the Nb_Mo+F_S complex, two substituents on neighbouring sites, in isolated free-standing monolayer 2H-MoS2 was studied in HSE (remark: a lower bound, as the guest's own compounds aren't counted; not checked against measurements), where its ΔE_f(q = 0) at the Mo-rich limit, with μ_Nb set by Nb(bcc) and μ_F by F2(g) equals -3.87 eV and its ΔE_f(q = 0) at the S-rich limit, with μ_Nb set by Nb(bcc) and μ_F by F2(g) equals -5.33 eV.

The etch step (*Ge)(*GeF)GeF2 + Br(g) → (*Ge)GeBrF2 + *GeF• (Br• breaking the Ge-Ge chain bond; once the site has reacted with 1 F2) on Ge(110), with one F on each top Ge atom (1.36 nm² cell) was studied in RPBE//r2SCAN+rVV10 (remark: not checked against measurements; without the halogen atom's spin-orbit coupling), where its reaction energy with the separated reactants as the zero of energy equals -0.85 eV.

the CH3CH(CH3)OH* → CH3CH(CH3)O* + H* step on an Ir(111) slab with 2.5 Me-amd per nm² already adsorbed (1.61 nm² cell, Me-amd: N,N'-dimethylacetamidinate) was studied in r2SCAN+rVV10//rev-vdW-DF2 (remark: the same calculation in rev-vdW-DF2 missed its lab check on clean surfaces' barriers), where its activation energy from the adsorbed reactant equals 0.65 eV.

A Ga atom (bonded to 4 N at 1.86 to 2.05 Å; 1.9 Å from the defect's centre; 1.5 Å into the GaN from the interface at the N face (000-1) of GaN) at an N dangling bond (backed by three Ga) (charge -1; 1.1 Å into the GaN from the interface at the N face (000-1) of GaN) in a stack of (0001) GaN capped with HfO2 was studied in PBEsol ΔSCF on HSE06 geometries (remark: atoms' shifts narrowly missed their lab check; one small model of the interface), where its Ga 2p core-level shift (CLS) referenced to the same atom in the defect-free cell equals -0.66 eV, its initial-state component of the Ga 2p CLS vs. the same atom in the defect-free cell equals -0.62 eV and its final-state relaxation contribution to the Ga 2p BE shift vs. the same atom with no defect equals -0.04 eV.

AlN (10-10) slab with every top Al bonded to one OH and every top N to one H, plus 8.6 adsorbed HCl per nm² (0.93 nm² surface cell) was studied in r2SCAN+rVV10 (remark: a rebuilt layer, which a real surface needn't reach; from a provisional projection; the starting surface has a lower form), where its initial mean ICOHP of intact Al–N backbonds, surface Al later bonded to 1 added Cl equals -5.44 eV and its bond-averaged ICOHP for intact back bonds from surface Al with 1 added Cl to neighboring N, after modification equals -5.56 eV.

Within r2SCAN+rVV10, a 6-atom Re cluster on a single sheet of h-BN (lowest-energy isomer identified, without surface reaction) (remark: this method missed its lab check) is found to have an E_b/n relative to isolated adatoms (positive = attractive) of 4.10 eV, an energy required to detach a single atom from the cluster onto the bare surface as an isolated adatom of 6.80 eV, an energy per metal atom referenced to the bulk phase of the metal of 3.64 eV, an energy released per atom on forming the adsorbed cluster from free gas-phase atoms (positive if exothermic) of 4.32 eV, an E_frag (4 + 2 atoms, fragments adsorbed) of 8.33 eV and an E_frag (3 + 3 atoms, fragments adsorbed) of 9.55 eV.

the e⁻ + Mg(OH)(Me-amd) → Mg(OH)⁻ + Me-amd DEA reaction of the free molecule (Me-amd: N,N'-dimethylacetamidinato) was studied in r2SCAN-D4//ωB97X-D3(BJ) (remark: not checked against measurements), where its 0 K thermochemical threshold energy equals 3.07 eV.

Within rev-vdW-DF2, SiH3CH3_ad on the CoSi(100) facet terminated by both Co and Si and already bearing Cl adatoms at an areal density of 8.5 nm⁻² (surface cell area 1.17 nm²) (remark: the surface itself rearranges) is found to have a C–H bond length in the adsorbate of 1.10 Å, a C–Si bond length in the adsorbate of 1.88 Å and a max. Si-H bond length (adsorbate) of 1.50 Å.

Within HSE, Mg at the Si position paired with Mg at the Si position in alpha-quartz silicon(IV) oxide in P3221, No. 154 (charge -1, spin 1/2, about C1 symmetry, nucleus: Si with 4 O at 1.60 to 1.61 Å, 6.6 Å from the atom with the most spin) is found to have a spin-up minus spin-down electron count in the atom's Voronoi cell of 0.000 electrons.

Within PBEsol ΔSCF on r2SCAN+rVV10 geometries, a surface Si atom (bonded to 3 N, and to N of the adsorbate; 0.2 Å below the adsorbate-free surface's top heavy atom; one of 2 alike) beside reacted HfCp(NMe2)3 (split into C11H22HfN3 (on N and Si) and H (on N)) on adsorbate-free β-Si3N4(0001) (adsorbed at a surface density of 0.67 × 10¹⁴ per cm²) (remark: its lab check passed, but had no case like this; the surface is metastable, as it has a lower form; other products may be lower) is found to have an E_B(Si 2p3/2) (adsorbate-free surface E_vac = 0, calibrated to one experimental line) of 106.32 eV and a XPS chemical shift of Si 2p3/2 from the substrate component of -0.41 eV.

Within r2SCAN with a full core hole, an O atom (neighbours Zn at 1.84 Å (which has 3 O), Ga at 1.85 Å (4 O), Zn at 1.89 Å (3 O); 2.8 Å from the defect) at an O vacancy (charge +2; the missing O was bonded to 1 In and 3 Zn; nearest metals In at 2.2 Å, Zn at 2.3 Å, Zn at 2.4 Å, Zn at 2.5 Å and Ga at 3.6 Å) in amorphous InGaZnO4 of low density (5.24 g/cm³) (remark: such values missed their lab check; a learned potential made the glass; includes a lasting rearrangement of the glass) is found to have a chemical shift of the O K absorption edge onset vs. the same atom with the defect absent of -0.01 eV and an O K-edge absorption centroid shift relative to the same atom without the defect of 0.10 eV.

A surface W atom (bonded to H and 10 W, and to 2 C and Ru of the adsorbate; 0.3 Å above the adsorbate-free surface's top heavy atom) beside intact adsorbed RuCpEt(CO)2 on bare W(110) slab (adsorbed at a surface density of 0.88 × 10¹⁴ per cm²) was studied in r2SCAN ΔSCF on r2SCAN+rVV10 geometries (remark: its lab check passed, but had no case like this), where its W 4f7/2 core-level binding energy relative to E_F (calibrated against one experimental peak) equals 31.69 eV, its XPS chemical shift of W 4f7/2 from the substrate component equals 0.30 eV, its initial-state contribution to the substrate-referenced tungsten 4f7/2 binding-energy shift equals 0.45 eV and its W 4f7/2 final-state shift vs. the substrate line equals -0.15 eV.

Within B3LYP-D4/C-PCM with no outer waters, the aqueous [TaO(C2H4NO2)2(OH)2]⁻ ion (pentagonal bipyramidal, singlet, ligand bound by 2 amine N and 2 carboxyl O; ligand, in any protonation state: glycinate) is found to have a length of the longest tantalum–hydroxide bond of 2.101 Å.

Within HSE, Li on Ga's site next to Si on Ga's site in β-Ga2O3 in C2/m (in its lowest form at each charge) (remark: not checked against measurements) is found to have a lowest principal value of the force dipole tensor at defect charge q = -1, Fermi level at the top of the valence band (positive when it dilates the crystal) of -3.1 eV, an intermediate principal value of the elastic dipole tensor (positive = expansive) for charge state -1, Fermi level at the VBM of -2.1 eV and a P_1 in the -1 charge state for E_F = E_v (elastic dipole principal values ordered P_1 ≥ P_2 ≥ P_3, positive for dilatation of the crystal) of 0.0 eV.

Within r2SCAN+rVV10, a freestanding (101)-oriented tetragonal Hf0.5Zr0.5O2 (P42/nmc) thin film with a thickness of 6 cation layers (indexed on a 3.6 × 3.6 × 5.2 Å cell, Hf and Zr in alternate planes, 1×2 cell, bare, doped with 2 Y for Hf and 1 O vacancy per 90 Å² cell, dopants in the second cation layer at the face with the lower vacuum level before doping) (remark: not checked against measurements; the k-mesh can miss a band edge) is found to have an ionisation potential at the surface with the higher vacuum level before doping of 7.30 eV, an ionisation energy at the face with the lower vacuum level before doping of 6.95 eV, an electron affinity at the face with the higher pre-doping vacuum level of 2.82 eV, an electron affinity at the face with the lower vacuum level before doping of 2.47 eV and a calculated VBM–CBM gap (counting any surface states) of 4.47 eV.

C at the O position paired with Ga at the Zr position in m-zirconium(IV) oxide (charge 0, spin 1/2, on the O site with 3 Zr at a mean 2.09 Å, about C1 symmetry, nucleus: Zr with 7 O at 2.05 to 2.30 Å and 1 C at 2.76 Å, 2.76 Å from the atom with the most spin) was studied in HSE (remark: this charge is never the stable one; the isotropic part lacks core polarization), where its anisotropic component (A∥ − A_iso)/2 of the ⁹¹Zr hyperfine tensor equals -2.60 MHz.

Within r2SCAN+rVV10, a single Pd adatom at a close-packed step of Rh(100) (remark: the program warned about an electronic state; the slab's magnetism may be an artefact) is found to have a total-energy difference, adatom at the base of the step minus adatom on the terrace of -0.343 eV.

The etch step (*N)(*O)2Si(NH2) + HF(g) + NH3(g) → (*N)(*O)2SiF + NH3(g) + NH3(g) (HF replacing NH2, with NH3 as the proton's relay) on amorphous Si2N2O surface with 1.7 NH2/nm², 3.4 OH/nm² and 3.4 NH/nm² (fourfold-coordinated Si, initially 1.63/1.64 Å from its O neighbors and 1.71/1.72 Å from its N neighbors, 1.71 Å bond dissociates, 1.18 nm² simulation cell) was studied in HSE06-D3(BJ)//r2SCAN+rVV10 (remark: one patch of a glass that a learned potential made; one site of one small amorphous model; the surface is metastable, as it has a lower form), where its calculated E_g of the thin slab before reaction, surface states included equals 5.19 eV, its E_HOMO (slab, before reaction, vs. vacuum) equals -6.26 eV and its vacuum-aligned LUMO level of the starting slab equals -1.06 eV.

Within GGA-PBEsol, diffusion of the pair of substitutional W and a vacancy on Al sites along the Σ5 (310)[001] symmetric tilt grain boundary in CsCl-type IrAl (remark: not checked against measurements; not relaxed in its magnetic state) is found to have an energy barrier to migration along [001] of 2.48 eV, a lowest-direction migration energy relative to bulk of -1.49 eV and a migration barrier in the easiest direction minus the bulk's, plus the segregation energy of -2.99 eV.

An O atom (bonded to 1 In and 3 Ga; 3.64 Å from the defect) at an O vacancy holding two H (charge 0; as two H on metals; the missing O was bonded to 1 In and 2 Ga; nearest metals Ga at 2.0 Å, Ga at 2.2 Å, In at 2.3 Å, Ga at 2.8 Å and Ga at 3.5 Å) in amorphous In-Ga-O with In:Ga = 1:2 was studied in r²SCAN (remark: such values missed their lab check; a learned potential made the glass), where its NQCC C_Q for ¹⁷O equals 1.18 MHz and its asymmetry parameter η of the electric field gradient tensor equals 0.34.

an intermediate of the gas-phase abstraction MoI4 + CH3 → MoI3 + CH3I (quartet, with both the old and the new bonds, off the path) was studied in ωB97M-V//ωB97X-D3(BJ) (remark: not checked against measurements), where its ΔH_298 with respect to the isolated reactants equals -75.3 kJ mol⁻¹.

near-interface N_O plus H in an a-HfO2/a-InGa3Zn2O8 stack (at a depth of 0.6 Å in amorphous InGa3Zn2O8 from interface 1) was studied in HSE (remark: one site in one model; includes a wider rearrangement of the stack; an unsure charge correction; the passivant doesn't stay bonded at the defect; not checked against measurements), where its ΔE_pass relative to H2 molecules, E_F at mid-gap of a-InGa3Zn2O8 (negative = exothermic) equals -1.79 eV.

Within PBEsol on r2SCAN+rVV10 geometries, an isolated slab with 6 metal-atom layers built from bulk ferroelectric Pca21 HfO2 in the (111) orientation (c-polarized, +P face with 1 extra OH⁻ and −P face with 1 extra H⁺, doped 2 Al for Hf with 1 O vacancy per 45 Å² cell, dopants at the +P surface) (remark: not checked against measurements; includes a lasting rearrangement of the host) is found to have a solution energy relative to corundum and monoclinic HfO2 of 0.448 eV per Al.

As at the Ga position in 3C-gallium monophosphide (charge-neutral) was studied in HSE06 (partly with r2SCAN force constants) + T-matrix (remark: not checked against measurements; from a small supercell, whose images affect the defect strongly; the force constants are rough), where its lowest resonance frequency in phonon scattering from the phase shifts, including broad resonances equals 1.9 THz.